DFT results

bare Ag(111), reaction ZnEt2 → ZnEt* + Et* (dissociative adsorption), 1.15 nm² cell / rev-vdW-DF2//r2SCAN+rVV10 (remark: r2SCAN+rVV10 missed its lab check on barriers) / activation energy from the adsorbed state 0.30 eV / E_TS − E(separated reactants) -0.33 eV / reverse barrier 0.11 eV / maximum uphill energy along the reaction pathway, from any state to any later one 0.30 eV